First-principles data

| Crystal | Symmetry | Case | Theory | Remark | Isotropic component of the ¹⁷⁷Hf hyperfine tensor [MHz] | ¹⁷⁷Hf anisotropic hyperfine parameter b (A∥ = a + 2b) [MHz] |
|---|---|---|---|---|---|---|
| monoclinic HfO2 | P21/c | Sc on Hf's site next to Ta on Hf's site, charge +1, spin 1/2, about C1 symmetry, nucleus: Hf with 7 O at 2.04 to 2.21 Å, 2.14 Å from the atom with the most spin | r2SCAN on HSE06 geometries | the isotropic part lacks core polarization | -17.8 | -0.66 |